First-principles data

Q: What does DFT-r2SCAN give for N on O's site next to Si on Hf's site in monoclinic HfO2 in P21/c (remark: some electrons of N_O–Si_Hf(-2) may be the host's own; some electrons of N_O–Si_Hf(-3) may be the host's own)?
A: The (-2/-3) level relative to the valence band maximum is 4.77 eV.